Calculated properties

Zr2Te3 (R-3) by r2SCAN, from the optical spectrum => plasma energy of the free electrons 2.46 eV
Cu3TiTe4 (P-43m), wavelength: 633, thickness: 10 by PBEsol, from the optical spectrum => plasma energy of the free electrons 2.46 eV
La5In2Te2 (Cmce) by r2SCAN+rVV10, from the optical spectrum => plasma energy of the free electrons 1.37 eV
CaYZn4 (Imm2), wavelength: 633, thickness: 10 by r2SCAN, from the optical spectrum => plasma energy of the free electrons 4.28 eV